A Ga atom (bonded to 4 O; 3.74 Å from the defect) at an O vacancy holding one H (charge +1; as H on metal; the missing O was bonded to 4 In; nearest metals In at 2.2 Å, In at 2.3 Å, In at 2.4 Å, In at 2.5 Å and In at 3.7 Å) in amorphous In-Ga oxide (In:Ga = 1:1) was studied in r²SCAN (remark: not checked against measurements; a learned potential made the glass; without the cell's charged background, about 0.2 eV higher per unit of positive charge; with the core hole its sign may differ), where its initial-state Ga 1s binding energy relative to the average for gallium in the defect-free film equals -0.27 eV and its initial-state ΔBE(Ga 1s) vs. the same atom without the defect equals 0.06 eV.
Within ωB97X-D3(BJ), gaseous PH2(vinyl) (name: vinylphosphine) is found to have a distance from central P to ligand H of 1.418 Å, a distance from central P to ligand C of 1.825 Å, an angle subtended at P by C and H of 98 deg and a H-P-H bond angle of 93 deg.
One N2 molecule in a-Al2O3 (solute at rest in its lowest-energy site in one amorphous cell, centred 2.38 Å from the nearest atom of the solute-free host, minimum solute–host separation r(N–Al) = 2.24 Å) was studied in r²SCAN+rVV10 (remark: a learned potential made the glass; for the intact gas, which may also react with the glass), where its guest harm. vib. freq. (highest, glass fixed) equals 2470 cm⁻¹, its 2nd highest harmonic normal-mode frequency of the gas species with the glass network fixed equals 350 cm⁻¹, its 3rd highest harmonic eigenfrequency of the guest with the glass immobilised equals 270 cm⁻¹, its guest harm. vib. freq. (4th highest, glass fixed) equals 240 cm⁻¹, its guest harm. vib. freq. (5th highest, glass fixed) equals 200 cm⁻¹ and its guest harm. vib. freq. (6th highest, glass fixed) equals 190 cm⁻¹.
a regular Si atom (as a self-trapping site) near the interface of monoclinic HfO2(001) on amorphous SiO2 (distance to interface 1 = 0.6 Å, in a-SiO2, O coordination number 4) was studied in HSE (remark: one site in one model; a metastable level; the carrier is trapped on other atoms nearby; this method missed its lab check; includes rebonding), where its vertical trap level, charge +2 to +1, above the monoclinic HfO2 valence band edge equals 5.56 eV, its Franck-Condon relaxation energy in charge state +1 after the vertical transition from +2 equals 4.24 eV and its ΔQ (+2/+1) equals 4.4 amu^½ Å.
a 5-atom Sb cluster on Ta(110) (unreacted with the surface) was studied in r²SCAN+rVV10 (remark: this method missed its lab check), where its energy of the heaped or upright form less the flat-lying form equals 5.26 eV.
Ti adatom on freestanding pristine 1H-MoS2 monolayer, biaxially stretched by 6% (adatom at its binding site) was studied in r²SCAN+rVV10, where its net Bader charge of Ti equals 1.34 e, its shortest Ti-S distance equals 2.42 Å and its shortest Ti-Mo distance equals 2.90 Å.
Al at the Zn position complexed with the O self-interstitial (Al_Zn–O_i) in GaInO4Zn (P2/m) (Ga and Zn ordered in rows, charge 0, spin 1/2, about C1 symmetry, nucleus: Al with 5 O at 1.79 to 1.87 Å, part of the defect, 1.79 Å from the atom with the most spin) was studied in PBEsol on HSE06 geometries (remark: this charge is never the stable one; the isotropic part lacks core polarization), where its ²⁷Al Fermi contact coupling A_iso equals -21.9 MHz and its axial part b of the aluminum-27 hyperfine interaction (A∥ = A_iso + 2b) equals -1.07 MHz.
RhCl(CO)2 adsorbed on Rh(111) precovered with 6.0 H per nm² (1.01 nm² cell) was studied in rev-vdW-DF2, where its d_min(Rh_ads-Rh_surf) equals 2.54 Å, its shortest C-Rh distance (adsorbate C, surface Rh) equals 1.95 Å, its shortest Cl-Rh distance (adsorbate Cl, surface Rh) equals 2.44 Å, its longest Rh-C bond length in the adsorbate equals 2.01 Å, its intra-adsorbate C–O bond length equals 1.18 Å and its intra-adsorbate Rh–Cl bond length equals 2.43 Å.
Within ωB97M-V//ωB97X-D3(BJ), Al(OH2) → Al + H2O (gas phase) (remark: not checked against measurements; a structure keeps a stray imaginary mode; the neutral has a lower form) is found to have an energy required to break the bond at T = 0 K of 0.31 eV.
the aqueous conversion of [Ca(C2H6O7P2)(H2O)5] (capped trigonal prismatic, singlet, ligand bound by 2 phosphoryl O, protonated at alcohol O and phosphoryl O ×2) to [Ca(C2H6O7P2)(H2O)4] (octahedral, singlet, ligand bound by 2 phosphoryl O, protonated at alcohol O and phosphoryl O ×2) (balanced by liquid water; ligand, in any protonation state: 1-hydroxyethane-1,1-diphosphonate) was studied in PBE0-D3(BJ)/SMD//B3LYP-D4 with no outer waters (remark: not checked against measurements), where its ΔG° at 25 °C equals 11.9 kJ/mol.
neutral loss of NH2 on electron ionization of gaseous IrCl(NH2) (products: IrCl⁺ + NH2 + 2 e⁻) was studied in PBE0-D3(BJ)//ωB97X-D3(BJ) (remark: not checked against measurements; a ground state's spin is unsure), where its 0 K thermochemical threshold energy equals 12.43 eV.
The reaction AsH3(g) + CH3* → AsH2* + CH4(g) (exchange with a surface group; the molecule's H atom bonds to the surface group's C atom, and the rest of the molecule stays on the surface) at a surface Ga atom on otherwise clean GaAs(111)A-2×2 (As-H at a neighbouring site, 1.66 nm² periodic surface cell) was studied in transition-state theory on ωB97M-V//r²SCAN+rVV10 (remark: not checked against measurements), where its log10 of the reaction rate per free site in s⁻¹ from the gas at 1 Torr and 400 °C equals -3.8, its log10 of the reaction rate per free site in s⁻¹ from the gas at 1 Torr and 550 °C equals -2.7, its log10 of the reaction rate per free site in s⁻¹ from the gas at 1 Torr and 700 °C equals -1.9, its lg(k/s⁻¹), adsorbed state → TS, at 400 °C equals 2.8, its lg(k/s⁻¹), adsorbed state → TS, at 550 °C equals 4.5 and its lg(k/s⁻¹), adsorbed state → TS, at 700 °C equals 5.6.
CNH* dissociation to CN* and H* on the Mo/N termination of β-Mo2N(001) was studied in harmonic transition-state theory on r²SCAN+rVV10//rev-vdW-DF2 (remark: the same calculation in rev-vdW-DF2 missed its lab check on barriers; the program warned about an electronic state), where its log10 of the forward rate constant in s⁻¹ at 200 °C equals 5.6, its log10 of the forward rate constant in s⁻¹ at 300 °C equals 7.0 and its log10 of the forward rate constant in s⁻¹ at 400 °C equals 7.9.
A H interstitial (H_i) in fluorite CaF2 (in the energetically most favorable arrangement on its migration route) was studied in r²SCAN (remark: not checked against measurements), where its lowest eigenvalue of the elastic dipole tensor in charge state +1, with the Fermi level at the VBM (positive for lattice expansion) equals 1.2 eV, its second-largest principal value of the elastic dipole tensor Pij at q = +1 with the Fermi level at the valence band edge (positive sign for expansion) equals 2.0 eV and its largest principal value of the elastic dipole tensor in charge state +1 with the Fermi level at the VBM (positive for lattice expansion) equals 7.6 eV.
Al2Pt3Sr (P6/mmm) was studied in LAK (remark: not checked against measurements; the lattice has imaginary phonons at 295 K in one or more functionals), where its product of bulk resistivity and electron mean free path for current along a, with constant mean free path equals 34.7 ×10⁻¹⁶ Ω m², its ρλ along the c axis at constant λ equals 7.22 ×10⁻¹⁶ Ω m² and its direction-averaged ρ₀λ product (constant mean free path approximation) equals 15.3 ×10⁻¹⁶ Ω m².
the first intermediate in the aqueous cleavage of the Si-N bond of Si(NH2)2F-NH2 (a cluster model of silicon nitride) by acid hydrolysis with H3O⁺ (3 further explicit waters, etchant at 1 mol/L, associative path; at this point: adduct) was studied in B3LYP-D4/C-PCM, where its Si–N(leaving group) distance equals 1.732 Å, its interatomic distance between Si and O in the new bond equals 1.852 Å and its entering group–reaction centre–leaving group bond angle equals 90 deg.
Within r²SCAN, the (431) twin boundary in C11b MoSi2 (remark: not checked against measurements) is found to have a grain boundary energy of 1.594 J/m^2 and an excess volume per unit interface area of 0.20 Å.
Within transition-state theory on r²SCAN+rVV10, NH3 adsorbed on a full inhibitor layer of bis(dimethylamino)dimethylsilane (bound by SiMe2(NMe2)2 → SiC6H17N2* + ½ H2; 1.9 per nm²) on bare ruthenium(0001) (slab cell with a surface area of 1.57 nm²) (remark: this method missed its lab check on layers' densities and losses; the reference surface relaxed to a lower form) is found to have an Ea(molecular desorption, 250 °C) in the Arrhenius rate law of 0.43 eV, a log10 of the prefactor of molecular desorption in s⁻¹ at 250 °C of 16.3, a 150 °C rate constant for desorption as the intact molecule, as log10(k/s⁻¹) of 11.2, a 250 °C rate constant for desorption as the intact molecule, as log10(k/s⁻¹) of 12.2 and a 350 °C rate constant for desorption as the intact molecule, as log10(k/s⁻¹) of 12.8.
[Ga(C2H3O2)(OH)(H2O)4]⁺ dissolved in water (octahedral, singlet, ligand bound by 1 carboxyl O; ligand, in any protonation state: acetate) was studied in ωB97M-V/SMD//B3LYP-D4 with no outer waters, where its Ga–O(carboxyl) Wiberg bond index equals 0.47, its Wiberg bond order of the Ga–hydroxide bond equals 0.67, its WBI_min(Ga–OH2) equals 0.33 and its maximum gallium–water bond order (Wiberg) equals 0.38.
gadolinium-doped ZrO2 in the polar Pca2_1 phase, Gd on 18.8% of cation sites with compensating V_O on 4.69% of O sites (fully relaxed, one Zr26Gd6O61 special quasirandom structure (SQS), single-domain, x_1 along the long axis and x_3 along P, with P referenced to fluorite) was studied in r²SCAN+rVV10 (remark: not checked against measurements; the polar phase is strongly distorted; a more distorted form of the stress-free polar phase is lower; linear only in small strains), where its piezoelectric stress constant e31 equals 0.18 C/m², its piezoelectric stress constant e32 equals -0.50 C/m², its piezoelectric stress constant e15 equals 0.11 C/m² and its piezoelectric stress constant e24 equals 0.75 C/m².
Within HSE06 on r²SCAN+rVV10 geometries, an unsupported (11-20) nanosheet of 3 cation layers taken from the wurtzite polymorph of GaN (P6_3mc) (bare surfaces) (remark: not checked against measurements; the k-mesh can miss a band edge) is found to have an IP (average of both sides) of 6.24 eV, an electron affinity χ (two-surface average) of 3.80 eV and a calculated band gap (counting any surface states) of 2.44 eV.
Within ωB97M-V//PBE0-D3(BJ), the gas-phase reaction Re(CO)5 → Re(CO)4 + CO (remark: not checked against measurements) is found to have a bond dissociation enthalpy, ΔH_298 of 204.2 kJ/mol, a Gibbs free energy change of the reaction at 298 K and 1 bar of 156 kJ/mol, a Gibbs free energy change of the reaction at 500 K and 1 bar of 122 kJ/mol and a Gibbs free energy change of the reaction at 700 K and 1 bar of 89 kJ/mol.
an extra H atom in amorphous Ta2N (mean over cells, most stable site half filled in equilibrium with ideal H2 gas) was studied in PBEsol on rescaled r²SCAN geometries (remark: not checked against measurements; a learned potential made the glass), where its lg(p_gas/bar) at 25 °C equals -15.9, its lg(p_gas/bar) at 100 °C equals -11.3 and its lg(p_gas/bar) at 400 °C equals -3.1.
the gas-phase dissociation AlCpH2 → AlH2 + Cp was studied in ωB97M-V//ωB97X-D3(BJ) (remark: not checked against measurements), where its energy required to break the bond at T = 0 K equals 3.50 eV.
the [SnF(OH)3]²⁻ dianion in the aqueous phase (disphenoidal, singlet) was studied in B3LYP-D4/C-PCM with no outer waters, where its Sn–F bond length equals 2.401 Å, its length of the shortest Sn–OH bond equals 2.144 Å and its length of the longest tin–hydroxide bond equals 2.233 Å.
Within ωB97M-V//ωB97X-D3(BJ), the dissociation of gaseous GaCl2(OSiH3) into GaCl2 and SiH3O (remark: not checked against measurements) is found to have an energy required to break the bond at T = 0 K of 4.34 eV.
the gas-phase dissociative ionization e⁻ + SnMeEt → SnEt⁺ + CH3 + 2 e⁻ was studied in PBE0-D3(BJ)//ωB97X-D3(BJ) (remark: not checked against measurements), where its 0 K thermochemical threshold energy equals 9.01 eV.
Within rev-vdW-DF2, a monolayer of HfSe2 sliding over an identically oriented ZrSe2 monolayer from the AbC AbC to the AbC BcA arrangement (stacking sequence read from the bottom up, capital letters denote anions, lattice-matched by strain) (remark: not checked against measurements) is found to have a lattice constant a of 3.751 Å, a change in the potential step ΔV = V(vacuum above) − V(vacuum below) of -27.9 mV and a switchable 2D polarization (half the absolute change in out-of-plane dipole moment per unit area) of 0.124 pC/m.
the aqueous cleavage of the Ge-Ge bond of Ge(GeH3)2(OH)-GeH3 (a cluster model of germanium) by HF2⁻ (3 further explicit waters, etchant at 1 mol/L, direct path with no adduct) was studied in ωB97M-V/C-PCM//B3LYP-D4 (remark: this method missed its lab check; ωB97M-V's barriers for Ge and SiGe are far above those from measured etch rates), where its activation free energy at 25 °C (largest rise from the reactants or any earlier minimum) equals 134.0 kJ/mol and its log10(k_Eyring/s⁻¹) per bond at 25 °C with 1 mol/L etchant equals -10.7.
Within TASK, Al substituting for Ga together with added F near the amorphous SiO2/amorphous InGaZnO4 interface (structural model 2) (d_int = 2.3 Å (in a-InGaZnO4, from interface #1)) (remark: one site in one model; the glass itself may hold the carrier; the passivant doesn't stay bonded at the defect; includes a wider rearrangement of the stack; its depth differs with its charge; the same calculation in HSE06 missed its lab check) is found to have a +1/-1 CTL referenced to the VBM of amorphous InGaZnO4 of 0.08 eV.
an extra Mo atom in amorphous SiBCN with 8% H (charge 0, mean over cells) was studied in r²SCAN (remark: the glass is a bond-switching model; an electronic state is unsure), where its Bader charge of Mo at the transition state of migration equals 1.27 e, its total spin magnetic moment at the top of the migration barrier equals 0.7 Bohr magnetons, its nearest-neighbor distance of Mo at the transition state of migration equals 1.84 Å and its strain energy of the amorphous host at the migration saddle point equals 7.09 eV.
Within scalar-relativistic r²SCAN, a pair of neutral Li and Rh atoms in vacuum (lowest-energy spin-unrestricted solution found) is found to have a net number of unpaired electrons at 0.1 Å of 0.00, a net number of unpaired electrons at 0.125 Å of 0.00, a net number of unpaired electrons at 0.15 Å of 0.00, a net number of unpaired electrons at 0.2 Å of 0.00, a net number of unpaired electrons at 0.25 Å of 0.00 and a net number of unpaired electrons at 0.3 Å of 0.00.